Simulation summary

## magnesium cobalt gold boride MgCoAu2B (P4/mmm, No. 123), constrained to the MgCoCu2B lattice
PBEsol+DMFT results
largest paramagnetic-state d-shell local moment at long times: 0.372 μ_B
maximum instantaneous local moment of a d shell: 1.338 μ_B
m*/m_band: 1.511

## ε-Fe3Ge, (0001) in-plane biaxial strain of -2.4%
PBEsol+DMFT results
largest paramagnetic-state d-shell local moment at long times: 1.223 μ_B
maximum instantaneous local moment of a d shell: 2.058 μ_B
m*/m_band: 3.078

## Fe3Au2 (P4/mmm)
PBEsol+DMFT results
largest paramagnetic-state d-shell local moment at long times: 2.638 μ_B
maximum instantaneous local moment of a d shell: 2.788 μ_B

## cobalt nickel rhodium selenide CoNiRhSe4 (Cm, No. 8)
PBEsol+DMFT results
largest paramagnetic-state d-shell local moment at long times: 0.297 μ_B
maximum instantaneous local moment of a d shell: 1.430 μ_B
m*/m_band: 1.381

## iron germanide Fe9Ge (C2/m, No. 12), under uniaxial strain of +0.8% in the [001] direction
PBEsol+DMFT results
largest paramagnetic-state d-shell local moment at long times: 2.158 μ_B
maximum instantaneous local moment of a d shell: 2.506 μ_B

## iron gold silicide Fe2Au5Si (Pbam, No. 55)
PBEsol+DMFT results
remark: not the ground state
largest paramagnetic-state d-shell local moment at long times: 2.797 μ_B
maximum instantaneous local moment of a d shell: 2.885 μ_B

## V-Zn-Ga compound VZnGa (P6_3/mmc, No. 194), pressure: 6 GPa
PBEsol+DMFT results
largest paramagnetic-state d-shell local moment at long times: 1.196 μ_B
maximum instantaneous local moment of a d shell: 2.249 μ_B
m*/m_band: 2.348

## ordered Mn2FeGe0.5Si0.5 (P-4m2, No. 115), (001) in-plane biaxial strain of -3.6%
PBEsol+DMFT results
largest paramagnetic-state d-shell local moment at long times: 2.374 μ_B
maximum instantaneous local moment of a d shell: 2.798 μ_B